Calculated properties

compound	case	functional	remark	result
the reaction IrCp(CO)2* + O* → Ir(cyclo[CCHCHCHCH])(CO)2* + OH* on Ir(100)	-	rev-vdW-DF2	this method puts whole depositions too far uphill; an adsorbate's ring lies on the surface, and has nearly left its metal	reaction energy with each species adsorbed separately -0.62 eV
amorphous GeSe	reaction Ge-Se + HCl → Ge-Cl + H-Se of one molecule with one Ge-Se bond, at one 2.41 Å bond picked for a low transition state, with the attacked Ge bonded to 1 Se and 3 Ge, and the leaving Se to 2 Ge at an angle of 113° to the bond	r²SCAN on r²SCAN+rVV10 geometries	the same calculation in r2SCAN+rVV10 missed its lab check on reaction energies; a learned potential made the glass; the attacked bond doesn't fully break	energy change on reaction, starting from the free gas and the gas-free glass (negative when favoured) 0.37 eV
the reaction Ti(CH3CH(CH3)O)4* → Ti(CH3CH(CH3)O)3* + CH3CH(CH3)O* on Si/Ti-terminated C54-TiSi2(131) (axes a < b < c)	-	RPBE//rev-vdW-DF2	this method puts whole depositions too far uphill	reaction energy with each species adsorbed separately -1.82 eV
reaction Hf(MeCp)2N* → Hf(MeCp)2* + N* on Hf/N-terminated HfN(100)	-	rev-vdW-DF2	this method puts whole depositions too far uphill; an adsorbate's ring lies on the surface, and has nearly left its metal	reaction energy with each species adsorbed separately 2.40 eV